DFT results

At the r2SCAN with HSE06 band edges level, fluorine substituting for selenium in Mg6 S5 Se1 (space group C2/m) (growth conditions most conducive to defect formation) shows a ΔEf(q = +1) with the Fermi energy at the VBM of -1.46 eV, a ΔEf(q = 0) with the Fermi energy at the VBM of 2.03 eV and a ΔEf(q = -1) with the Fermi energy at the VBM of 5.64 eV. According to r2SCAN, a pair made of germanium substituting for aluminum and oxygen substituting for nitrogen in wurtzite aluminium nitride (space group P6₃mc) has a lowest energy found at a separation of 3.08 Å relative to the nearest-neighbor pair (charge state +2) of -0.59 eV, a lowest energy found at a separation of 3.64 Å relative to the nearest-neighbor pair (charge state +2) of -0.66 eV and a lowest energy found at a separation of 4.37 Å relative to the nearest-neighbor pair (charge state +2) of -0.72 eV. According to r2SCAN with HSE06 band edges, Zn on Ga's site in defect chalcopyrite ZnGa2S4 (space group I-4) (site 2b at 0 0 0.5) (remark: further charges may be stable) has a luminescence band width at 300 K for capture of an electron by the defect with charge 0 of 0.40 eV. According to r2SCAN, a neutral missing oxygen atom in cubic yttrium(III) oxide (space group Ia-3) (under oxygen-rich conditions) has an unrelaxed E_form of 7.12 eV and a change in total magnetic moment of 0.0 μB. At the r2SCAN+rVV10 with HSE06 band edges level, nitrogen substituting for selenium in Bi1 In2 Se4 (space group P4/nnc) (growth conditions most conducive to defect formation) (remark: further charges may be stable) shows a ΔEf(q = +1) with the Fermi energy at the VBM of 2.74 eV and a ΔEf(q = -1) with the Fermi energy at the VBM of 3.86 eV. According to HSE06, Mg vacancy in clinoenstatite (MgSiO3) (space group P21/c) (site 4e at 0.24 0.01 0.46) has a charge-state transition level (2−/−) referenced to the VBM of 1.84 eV and a charge-state transition level (2−/−) under the CBM of 4.89 eV. At the r2SCAN with HSE06 band edges level, a copper antisite on the silver site in Ag3 Cu3 P2 S8 (space group P1) (1a position (0.01, 0.47, 0.74), optimal growth conditions for forming this defect) shows a formation energy for EF in the middle of the band gap of -0.02 eV. At the HSE06 level, a (312)-oriented surface of Cu2 In2 Mg1 S5 (space group Cm) (outermost layer Cu2 In2 Mg1 S5, subsurface Cu2 In2 Mg1 S5, from the bulk band edges) shows an ionization energy of 5.7 eV. According to r2SCAN, a (10-11)-oriented surface of Ga3 La1 Pd2 (space group P6/mmm) (outermost layer a half-occupied layer of Pd, subsurface Ga and, on the other side, outermost layer a half-occupied layer of Pd, subsurface LaGa₂) has a mean surface excess energy per unit area of 1.32 J/m2 and a mean direction-averaged surface stress (tensile positive) of 1.1 N/m. According to r2SCAN, a missing gallium atom in wurtzite gallium(III) nitride has a charge-state transition level (0/+) referenced to the VBM of 0.04 eV, an acceptor ionization energy (−/0) of 0.98 eV, a charge-state transition level (2−/−) referenced to the VBM of 1.36 eV and a charge-state transition level (3−/2−) referenced to the VBM of 1.74 eV. According to r2SCAN+U, a (11-20)-oriented surface of Al1 Fe1 La2 O6 (space group R-3) (outermost layer O, subsurface O and O) has an energy of occupied surface states above the valence band maximum of 0.20 eV and an azimuthally averaged tensile surface stress of 1.5 N/m. According to r2SCAN+rVV10, a (100)-oriented surface of antimony(V) fluoride (space group C2/c) (outermost layer F, subsurface F and SbF) has a Δz of surface F (positive away from the slab center) of 0.00 Å.